DFT results

## Cs3Br2Cl [Immm]
DFT-PBE results
cell volume per atom: 48.4 Å^3/atom

## LuPS [Pnma]
DFT-r2SCAN results
net magnetic moment μ: 0.00 μB per atom

## antifluorite Ca2Si
derived from diffusion Monte Carlo on cohesion (with LDA's fixed nodes, against r²SCAN+rVV10) results
cohesive-energy reduction from diffusion quantum Monte Carlo: 0.40 eV atom⁻¹

## Bi2MgBaK2 [Pmc2_1]
DFT-HSE06 results
theoretical band gap: 0.55 eV